Simulation summary

r2SCAN meta-GGA run on BiRh4Sc3 [#166] finished: electrons per atom (filled shells, Sc 3d) = 1.8, band centre from the Fermi level (filled shells, Sc 3d) = -2.67 eV, electrons per atom (filled shells, Rh 4d) = 8.5, band centre from the Fermi level (filled shells, Rh 4d) = -2.71 eV, electrons per atom (filled shells, Bi 6s) = 1.7, band centre from the Fermi level (filled shells, Bi 6s) = -12.00 eV
r²SCAN+U run on FeMn2O6W [#1] finished: electrons per atom (filled shells, Mn 3d) = 5.2, band centre from the valence band top (filled shells, Mn 3d) = -2.91 eV, electrons per atom (filled shells, Fe 3d) = 6.2, band centre from the valence band top (filled shells, Fe 3d) = -3.45 eV, electrons per atom (filled shells, W 5d) = 3.0, band centre from the valence band top (filled shells, W 5d) = -6.13 eV
r2SCAN meta-GGA run on AlGeTi [#63] finished: formation energy = -0.4 eV per atom
r2SCAN meta-GGA run on Ag2Ba5Bi [#140] finished: net magnetic moment = 0.0 μB per atom
r2SCAN meta-GGA run on La2Pt3AuGe4 [P-4m2] finished: states at Fermi level with spin-orbit coupling = 0.45 per eV per atom
r²SCAN+rVV10 run on BrCl5Cs6 [#12] finished: energy above hull = 41 meV/atom, cohesive energy = 3.31 eV/atom, density = 3.44 g/cm³
r2SCAN meta-GGA run on Mg3CuGa2 [Ibam] finished: plasma frequency = 5.92 eV, rms Fermi velocity = 9.09 ×10⁵ m/s, resistivity times mean free path = 13.7 ×10⁻¹⁶ Ω m², lowest plasma frequency = 4.24 eV, highest plasma frequency = 6.81 eV, resistivity times mean free path along best axis = 10.8 ×10⁻¹⁶ Ω m²
r2SCAN meta-GGA run on Pt14RhSb [#65] finished: electrons per atom (filled shells, Rh 4d) = 8.3, band centre from the Fermi level (filled shells, Rh 4d) = -2.31 eV, electrons per atom (filled shells, Pt 5d) = 8.9, band centre from the Fermi level (filled shells, Pt 5d) = -3.37 eV, electrons per atom (filled shells, Sb 5s) = 1.6, band centre from the Fermi level (filled shells, Sb 5s) = -10.56 eV